Calculated properties

According to transition-state theory on optB88-vdW//r2SCAN+rVV10, the reaction SiH2(NEt2)2 → SiH(NEt2)2* + H* (SiH2(NEt2)2 = bis(diethylamino)silane) at a full inhibitor layer of butanethiol (bound by BuSH → C4H9S* + ½ H2; 5.9 per nm²), less one molecule per cell, on clean molybdenum (110) surface (lateral cell area 1.54 nm², under 10 Pa of gas) (remark: not checked against measurements; from a constrained structure, not a true saddle; the final products' energy is unknown; with estimated vibrations) has a lg(r_net / s⁻¹) per site, competing pathways excluded, T = 150 °C of -55.2, a lg(r_net / s⁻¹) per site, competing pathways excluded, T = 250 °C of -45.3 and a lg(r_net / s⁻¹) per site, competing pathways excluded, T = 350 °C of -38.5.
According to r2SCAN on HSE06 geometries, P incorporated on the Ga sublattice (P_{Ga}) in cubic gallium arsenide (charge +1, spin 1/2, about C3v symmetry, nucleus: Ga with 4 As at 2.44 to 2.49 Å, 2.49 Å from the atom with the most spin, mean of 3 alike) has a ∫(ρ↑ − ρ↓) dV over the atom's Voronoi cell of 0.003 electrons.
At the rev-vdW-DF2 level, substitutional S on the O site in freestanding SnO monolayer (remark: the same atoms are lower as another defect; such values missed their lab check) shows a transition level ε(2+/1+) measured from the VBM of -0.87 eV, a transition level ε(2+/1+) measured down from the CBM of 3.91 eV and a (+2/+1) transition level referenced to vacuum of -6.45 eV.
According to r2SCAN on r2SCAN+rVV10 geometries, Zr in place of Hf at the 180° domain wall on (100) in polar orthorhombic (Pca21) HfO2 (with the tetragonal pattern kept and the polar layers in register, charge 0, defect at (0, 0, 0) of the non-polar parent's cell, one defect per 51 Å² of wall) (remark: not checked against measurements; the fixed cell favours places midway through a step) has a defect–domain-wall binding energy (positive = attractive) of 0.007 eV.
At the RPBE level, CsCl-type LuPd (No. 221) (remark: not checked against measurements) shows a ρλ at constant λ of 8.70 ×10⁻¹⁶ Ω m².
At the DD-RSH-CAM level, Cu incorporated on the Zr sublattice (Cu_{Zr}) in zirconium dioxide (No. 29) (remark: a further charge may be stable; this method missed its lab check) shows a lowest stable defect charge state of -3 e.
At the transition-state theory on optB88-vdW//r2SCAN+rVV10 level, the reaction HfCp(NMe2)3 → C11H22HfN3* + H* (by C-H scission; HfCp(NMe2)3 = (cyclopentadienyl)tris(dimethylamido)hafnium) at a full inhibitor layer of benzotriazole (bound by benzotriazole → C6H4N3* + ½ H2; 4.7 per nm²), less one molecule per cell, on clean copper (111) surface (lateral cell area 1.48 nm², under 10 Pa of gas) (remark: not checked against measurements; a product has no bond to the surface, and might desorb; the inhibitors move aside, over an unknown barrier; with estimated vibrations) shows a log10 of the reverse rate constant in s⁻¹ at 250 °C of -3.8.
According to B2GP-PLYP-D3(BJ)//ωB97X-D3(BJ), the gas-phase dissociative electron attachment e⁻ + Ti(NMe2)(OH)2 → Ti(OH)2 + NMe2⁻ (remark: not checked against measurements) has a thermodynamic energy threshold E_thr at 0 K of 3.08 eV.
At the r²SCAN level, S-doped wurtzite Zn0.67Mg0.33O (4.17% anion substitution) (relaxed lattice parameters and positions (zero stress), one Zn32Mg16O46S2 SQS, no configurational averaging) (remark: not checked against measurements) shows a static k value perpendicular to the c-axis at fixed strain of 7.49 and a c-axis static dielectric constant, strain-clamped of 8.56.
According to HSE06 on r2SCAN geometries, a Ga atom (bonded to 4 O; 2.72 Å from the defect) at interstitial H (charge -1; as a hydroxyl; nearest metals Ga at 2.5 Å, Ga at 2.5 Å, Ga at 2.7 Å, Ga at 3.0 Å and Ga at 3.1 Å) in indium gallium oxide (amorphous, 1 In per 5 Ga) (remark: such values missed their lab check; a learned potential made the glass; metals trap two of the electrons, and in HSE06 such forms are almost never as stable as charge +1; includes a lasting rearrangement of the glass) has a ⁷¹Ga quadrupole coupling C_Q (eQV_zz/h) of 21.4 MHz.
At the LDA level, La-doped polar orthorhombic HfO2 (Pca2₁) with La on 12.5% of cation sites and charge-compensating vacancies on 3.12% of O sites ((111) film, 0% biaxial strain, Hf28La4O62 SQS cell, single domain, axis 1 = long axis, axis 3 ∥ P (fluorite reference)) (remark: not checked against measurements; the polar phase is strongly distorted) shows a piezoelectric charge constant d33,f of a clamped film, perpendicular to the film plane of -0.72 pm/V.
According to ωB97X-D3(BJ), the gas-phase ligand exchange RuOF4 + Si2H6 → RuH(O)F3 + SiH3SiH2F (remark: a species has a lower, rearranged form) has a ΔS_rxn at 298 K and 1 bar of 32.2 J/(mol K) and a ΔZPVE from reactants to products of 2.8 kJ/mol.